Calculated properties

## one O₂ molecule on free-standing single-layer graphene with one O-substituted nanopore (six C atoms of one ring removed, 6 edge C → O), in its physisorption well on the way in
r2SCAN+rVV10 results
center-of-mass height h_COM measured from the sheet midplane: 3.05 angstrom
lateral center-of-mass offset from the defect center: 5.06 angstrom
acute angle between the molecule's axis and the sheet's normal: 83 degrees
Bader charge of the molecule: -0.04 e
minimum molecule–sheet distance d(O_mol–C_sheet): 3.17 angstrom
O-O bond length in the molecule: 1.227 Å